First-principles data

PBE+D3(BJ) run on rhombohedral Zn5S3Se2 [#160] (remark: doubtful: it includes the strain energy of another functional's geometry) finished: enthalpy of formation = -0.77 eV atom⁻¹
GGA-PBE run on hexagonal Ho3Fe6Ni2Ga [#194] finished: enthalpy of formation = -0.18 eV atom⁻¹